First-principles data

Calculations on MgPb2SnS4 in C2/m, no. 12 with TM yield a theoretical band gap of 0.32 eV.